amorphous (ZnO)0.61(HfO2)0.24(MgO)0.15 by r2SCAN with HSE06's shift (remark: a learned potential made the glass) => refractive index n at λ = 633 nm 1.974
amorphous Si71N23C6 at 2.488 g/cm³ by r2SCAN with HSE06's shift (remark: a learned potential made the glass; this method failed a lab check: refractive index) => refractive index n at λ = 633 nm 3.534
amorphous (In2O3)0.6(SnO2)0.4 by r2SCAN with HSE06's shift (remark: a learned potential made the glass) => refractive index n at λ = 633 nm 2.142
amorphous (ZnO)0.4(SnO2)0.39(MgO)0.21 by r2SCAN with HSE06's shift (remark: a learned potential made the glass) => refractive index n at λ = 633 nm 1.991
amorphous (ZnO)0.611(In2O3)0.208(Ga2O3)0.104(Al2O3)0.076 by r2SCAN with HSE06's shift (remark: a learned potential made the glass) => refractive index n at λ = 633 nm 2.000
amorphous (SnO2)0.77(ZnO)0.13(MgO)0.1 by r2SCAN with HSE06's shift (remark: a learned potential made the glass) => refractive index n at λ = 633 nm 2.052